{"compound": "single Co interstitial in amorphous sp² BN", "system": "charge state q = +1, electron chemical potential at midgap, average over the cells' most stable sites", "method": "PBEsol on r²SCAN geometries", "remark": "not checked against measurements; the glass is a bond-switching model; the glass settled further in some cells", "solution energy relative to bulk Co [eV]": 2.10, "solution energy referenced to the isolated Co atom [eV]": -3.73}
{"compound": "iridium interstitial in amorphous TiSi2O6", "system": "charge state q = -1, electron chemical potential at midgap, average over the cells' most stable sites", "method": "r²SCAN", "remark": "not checked against measurements; a learned potential made the glass; the glass settled further in some cells", "solution energy relative to bulk Ir [eV]": 4.53, "solution energy referenced to the isolated Ir atom [eV]": -2.58}
{"compound": "Ti2AlN", "space_group": "P63/mmc", "system": "interstitial Na", "method": "PBEsol on r²SCAN geometries", "remark": "not checked against measurements", "solution energy of Na relative to bulk Na [eV]": 4.89}
{"compound": "iridium interstitial in amorphous SrTiO3", "system": "charge state q = +1, electron chemical potential at midgap, average over the cells' most stable sites", "method": "PBEsol on r²SCAN geometries", "remark": "not checked against measurements; a learned potential made the glass", "solution energy relative to bulk Ir [eV]": 2.18, "solution energy referenced to the isolated Ir atom [eV]": -6.19}
{"compound": "cubic Mo3Si (trimolybdenum silicide)", "space_group": "Pm-3n", "system": "interstitial chlorine, minimum-energy configuration, Cl uptake from Cl2 gas", "method": "RPBE on rescaled r²SCAN geometries", "remark": "not checked against measurements", "dissolution energy neglecting zero-point vibrations [eV]": 7.55, "E_sol incl. r2SCAN ZPE [eV]": 7.60}
{"compound": "orthorhombic Ni2Si (dinickel silicide)", "space_group": "Pnma", "system": "yttrium substituting for nickel, lowest of the nonequivalent sites, elemental-reference or zero-vacancy-energy bounds for the rich limits, equilibrium with other compounds disregarded", "method": "RPBE on r²SCAN geometries", "remark": "not checked against measurements", "defect formation energy of dissolved Y, Ni-rich chemical potentials, bulk Y reference [eV]": 1.72, "defect formation energy of dissolved Y, Si-rich chemical potentials, bulk Y reference [eV]": 0.94}
{"compound": "tetragonal CuAl2 (copper dialuminide)", "space_group": "I4/mcm", "system": "calcium substituting for copper, rich limits from the elemental reference phases or the onset of spontaneous vacancy formation, neglecting secondary compound phases", "method": "RPBE on r²SCAN geometries", "remark": "not checked against measurements", "defect formation energy of dissolved Ca, Cu-rich chemical potentials, bulk Ca reference [eV]": 2.76, "defect formation energy of dissolved Ca, Al-rich chemical potentials, bulk Ca reference [eV]": 2.30}
{"compound": "a-SiOₓ, x = 1.75, with a single Co interstitial", "system": "charge state q = +1, electron chemical potential at midgap, average over the cells' most stable sites", "method": "r²SCAN", "remark": "not checked against measurements; the glass is a bond-switching model", "solution energy relative to bulk Co [eV]": 3.14, "solution energy referenced to the isolated Co atom [eV]": -1.48}